First-principles data

According to optB88-vdW, a (100)-oriented tetragonal AsBa2 surface [I4/mmm, No. 139] (film thickness 9.8 Å) has a calculated energy gap of 0.00 eV.
According to HSE06+D3, monoclinic BrClTi [Cm, No. 8] has a calculated energy gap of 1.20 eV.
At the HSE06 hybrid DFT level, a (010)-oriented orthorhombic Al2Pt3ZnZr3 surface [Amm2, No. 38] (film thickness 6.1 Å) shows a calculated energy gap of 0.00 eV.
According to DD-r2SCANH, monoclinic ordered Mg0.5Zn0.5Se [Cm, No. 8] has a calculated energy gap of 3.50 eV.
At the HSE06 hybrid DFT level, ZrAuAl [F-43m] shows a calculated energy gap of 0.86 eV.
At the GGA-PBEsol level, rhombohedral IPSrZr [R3m, No. 160] shows a calculated energy gap of 0.00 eV.
According to HISS, a (101)-oriented tetragonal Fe5ScTa4 surface [P4/mmm, No. 123] (film thickness 8.9 Å) has a calculated energy gap of 0.00 eV.
At the HSE12 level, PtTe5 [Cmmm] shows a calculated energy gap of 0.00 eV.